Computed values

compound & case & method & remark & result \\
\hline
fluorinated α-Al$_2$O$_3$(0001) with 15.3×10¹⁴ F/cm² & ligand transfer F* + BI3 → I* + BFI2, which hands I to a top Al atom (originally bonded to 3 O and 3 F), surface area of 1.37 nm² per cell & rev-vdW-DF2//r2SCAN+rVV10 & not checked against measurements & adsorption energy of the reactant in the initial state, negative when bound -0.35 eV; reaction energy ΔE = E(separated products) − E(separated reactants), lowest-energy surface structure found 1.11 eV \\
α-quartz SiO$_2$(10$\bar{1}$0) with 7.6 vicinal silanols per nm² & etch step (*O)2SiF2 + HF(g) → (*O)SiF3 + *OH (HF breaking the Si-O back bond, with a neighbouring group of the surface as the proton's relay; once the site has reacted with 1 HF), simulation cell of 1.31 nm² & rev-vdW-DF2//r2SCAN+rVV10 & not checked against measurements & energy of adsorption before reaction (negative = favourable) -0.72 eV; product energy relative to the separated reactants -0.44 eV; reaction energy from separated reactants to product at the most favorable site found -0.56 eV \\
pristine (110) facet of InP & reaction Zn(C2H5)2(g) → ZnC2H5* + C2H5* (dissociative adsorption; ZnC2H5 goes to the P atom and C2H5 to the In atom) at two bonded surface atoms (bare In and bare P), in-plane supercell area of 1.47 nm² & RPBE//r2SCAN+rVV10 & not checked against measurements & pre-reaction adsorption energy (negative = energetically favorable) 0.32 eV; reaction energy ΔE (separated reactants → product) -0.39 eV \\
LiF (100) & ligand transfer F* + SiI4 → I* + SiFI3, which hands I to a top Li atom (originally bonded to 5 F), surface area of 1.18 nm² per cell & r2SCAN+rVV10 & not checked against measurements & adsorption energy of the reactant in the initial state, negative when bound -0.50 eV; ΔE from separated reactants to adsorbed products, prior to desorption 0.33 eV; reaction energy ΔE = E(separated products) − E(separated reactants), lowest-energy surface structure found -0.09 eV \\
otherwise chlorine-terminated Ge(001) 2x1 surface & reaction C2H4(g) → C2H4* (addition to dangling bonds; one C atom bonds to each site) at the two atoms of one dimer (bare Ge and bare Ge), A = 2.56 nm² per surface cell & RPBE//r2SCAN+rVV10 & not checked against measurements & ΔE$_{ads}$ before reaction (negative if bound) -0.32 eV; reaction energy from separated reactants to product -0.80 eV \\
Si(100)-(2×1), with one I on each dimer atom & etch step (*Si)2(*SiI)SiI + MeOH(g) → (*Si)2(*SiI)Si(OCH3) + HI(g) (MeOH replacing I), 1.18 nm² cell & HSE06-D3(BJ)//r2SCAN+rVV10 with a ωB97M-V cluster correction & not checked against measurements; includes the strain of a crowded layer & energy of adsorption before reaction (negative = favourable) -0.23 eV; ΣE(isolated products) − ΣE(isolated reactants) 0.16 eV \\
β-Si$_3$N$_4$(0001) at surface densities of 6.0 F nm⁻² and 6.0 NH nm⁻² & etch step (*N)2SiF2 + CF4(g) → (*N)SiF3 + *N(CF3) (CF4 breaking the Si-N back bond; once the site has reacted with 1 HF; the site also has a dative bond to *NH2), simulation cell of 1.50 nm² & r2SCAN+rVV10 & not checked against measurements & energy of adsorption before reaction (negative = favourable) -0.25 eV; product energy relative to the separated reactants 0.05 eV \\
bixbyite In$_2$O$_3$(111) with a bridging hydroxyl coverage of 3.4 OH/nm² & reaction O-ZnCl* + H2O → O-Zn(OH)* + HCl (co-reactant's ligand exchange; following O-H* + ZnCl2 → O-ZnCl* + HCl; the grafted Zn is bonded to one O and one OH of the surface), A = 1.78 nm² per surface cell & r2SCAN+rVV10 & not checked against measurements & ΔE$_{ads}$ before reaction (negative if bound) -1.35 eV; energy change on going from the separated reactants to the separated products 1.22 eV; best-site reaction energy including product desorption, from separated reactants to separated products (best of the sites found) 1.06 eV \\